ZrAuF6 (P-1, No. 2) | r2SCAN+rVV10 shifted to the HSE06 gap | refractive index at 589 nm in a direction 51° from the a axis: 1.58 | real part of the refractive index at 589 nm with the electric field 37° off the b axis: 1.70 | refractive index n for 589 nm light polarised at 26° to the c axis: 1.73
Y4MgMn3O12 (P-1) | r2SCAN+U shifted to the HSE06 gap | real part of the refractive index at 589 nm with the electric field 28° off the b axis: 2.48 | refractive index at 589 nm in a direction 32° from the a axis: 2.68 | refractive index n for 589 nm light polarised at 18° to the c axis: 2.92
SnLiKS2 (C2/m, No. 12) | r2SCAN+rVV10 shifted to the HSE06 gap | index of refraction along a at a wavelength of 589 nm: 2.28 | index of refraction along b at a wavelength of 589 nm: 2.40 | refractive index at 589 nm normal to the ab plane: 2.42
C18H18N4O4 (P-1) | r2SCAN+rVV10 shifted to the HSE06 gap | real part of the refractive index at 589 nm with the electric field 22° off the b axis: 1.54 | refractive index at 589 nm in a direction 50° from the a axis: 1.95 | refractive index n for 589 nm light polarised at 37° to the c axis: 2.27
MoTeSe (P63mc, No. 186) | r2SCAN+rVV10 shifted to the HSE06 gap | ordinary refractive index at 589 nm: 5.26 | n_c(589 nm): 3.94
C5H3NO3S (Pna21) | r2SCAN+rVV10 shifted to the HSE06 gap | index of refraction along a at a wavelength of 589 nm: 2.00 | index of refraction along b at a wavelength of 589 nm: 2.24 | n_c(589 nm): 1.73
CrTl3Se3 (P21/m, No. 11) | r2SCAN+rVV10 shifted to the HSE06 gap | index of refraction along b at a wavelength of 589 nm: 4.01 | principal refractive index at 589 nm (axis nearly normal to the ab plane): 4.16 | refractive index at 589 nm in a direction 7° from the a axis: 4.37
C6H11I3N2 (P-1, No. 2) | r2SCAN+rVV10 shifted to the HSE06 gap | refractive index at 589 nm in a direction 31° from the a axis: 1.70 | refractive index n for 589 nm light polarised at 33° to the c axis: 1.81 | real part of the refractive index at 589 nm with the electric field 5° off the b axis: 4.13
Tl3Sc3PaS8 (R-3m) | r2SCAN+rVV10 shifted to the HSE06 gap | ordinary refractive index at 589 nm: 2.68 | n_c(589 nm): 2.74
VRbCs2O4 (P21/m, No. 11) | r2SCAN shifted to the HSE06 gap | index of refraction along b at a wavelength of 589 nm: 1.76 | refractive index at 589 nm in a direction 16° from the a axis: 1.77 | refractive index n for 589 nm light polarised at 15° to the c axis: 1.78
AuNa2P (Cmcm, No. 63) | r2SCAN shifted to the HSE06 gap | index of refraction along a at a wavelength of 589 nm: 2.81 | index of refraction along b at a wavelength of 589 nm: 3.52 | n_c(589 nm): 1.54
TmSrIO6 (P-31c, No. 163) | r2SCAN shifted to the HSE06 gap | ordinary refractive index at 589 nm: 1.82 | n_c(589 nm): 1.75